With DFT (LDA), we obtain for sulfur replacing nitrogen (next to 2 Al and 4 Sc) in AlSc2YN4 (Pmmm) (1-in-16 replacement) a cell length a of 3.159 Å, a length of lattice vector b of 4.579 Å, a lattice constant c of 6.305 Å, an average distance from the dopant site to its 6 nearest neighbors of 2.396 Å and a relative change in volume per atom of 2.843 %. With DFT-PBE, we obtain for NbN (I41md) a cell length a of 2.912 Å, a lattice constant c of 10.34 Å, a mass density of 8.104 g/cm³, a mean NN distance of 2.225 Å and a mean nearest-neighbour (NN) distance of niobium for a coordination number of 6 of 2.240 Å. In the lab, NbN (fcc, Fm-3m) shows a density of 8.4 g/cm³ (298 K).